Simulation summary

At the MACE-MPA-0 (machine-learned potential) level, orthorhombic Al3 Au2 Hf2 Rh1 Zr1 [Amm2, orthorhombic] shows a V/N of 18.1 Å3/atom.
At the hybrid DFT (HSE06) level, orthorhombic Pt1 Ta8 [Fmmm, orthorhombic] shows a near-Fermi-level density of states (DOS, window half-width ≈ 0.4 eV) of 0.684 states/eV per atom.
At the hybrid DFT (HSE06) level, monoclinic As2 Ga6 P3 Sb1 [Pm, monoclinic] shows a theoretical largest gap near E<sub>F</sub> of 1.214 eV and a theoretical E<sub>LUMO</sub> − E<sub>HOMO</sub> of 1.214 eV.
According to BEEF-vdW, rhombohedral Au1 P8 Pd3 [R-3, rhombohedral] has a near-Fermi-level density of states (DOS, window half-width ≈ 0.4 eV) of 0.356 states/eV per atom.
According to hybrid DFT (HSE06), the (0 1 0) facet of monoclinic Pb3 S1 Se3 Sn1 [Cm, monoclinic] (10.6 Å thick film) has a γ<sub>surf</sub> of 0.31 J m⁻².
According to DFT (PBEsol), the (0 0 1) facet of tetragonal C2 Rh1 U2 [I4/mmm, tetragonal] (12.3 Å thick film) has a γ<sub>surf</sub> of 2.27 J m⁻².
At the DFT (PBEsol) level, the (0 0 1) facet of tetragonal Pu1 Te2 [P4/nmm, tetragonal] (8.7 Å thick film) shows a near-Fermi-level density of states (DOS, window half-width ≈ 0.2 eV) of 2.182 states/eV per atom, a spin polarisation near the Fermi level of 93.56 % and a largest atomic spin magnetic moment of 5.070 μ_B.
According to DFT (PBEsol), cubic Au1 Pd7 [Fm-3m, cubic] has a bulk modulus K of 199 GPa.
According to hybrid DFT (HSE06), Cr substituting for Mn in TiVWMn [F-43m] (1 in 8) has a near-Fermi-level density of states (DOS, window half-width ≈ 0.4 eV) of 0.939 states/eV per atom.
At the SCAN level, the (0 1 0) facet of monoclinic As1 Mg1 P1 Si1 [Cc, monoclinic] (12.4 Å thick film) shows a conduction band minimum below the vacuum level of 4.25 eV.
According to PET-MAD-S 1.6 (machine-learned potential), monoclinic Cd1 Ge2 Hg3 Te8 [C2, monoclinic] has a Hill shear modulus of 11.32 GPa, a Young's modulus (Voigt–Reuss–Hill average) of 29.42 GPa, a maximum zone-centre phonon frequency ω<sub>max</sub> of the modelled cell of 230.0 cm⁻¹, a ΔE<sub>mix</sub> vs. I-42m Hg<sub>2</sub>GeTe<sub>4</sub> and I-42m Cd<sub>2</sub>GeTe<sub>4</sub> of 0.037 meV per atom, a Poisson's ratio ν<sub>H</sub> in the Hill approximation of 0.300 and a polycrystalline P-wave velocity of 2.505 km s⁻¹.
According to DFT (PBEsol), the point defect B<sub>i</sub><sup>0</sup> in monoclinic C3 N4 Nb6 Ta1 [Cm, monoclinic] (42-atom simulation cell, with respect to the elemental phases) has a formation enthalpy of -1.98 eV.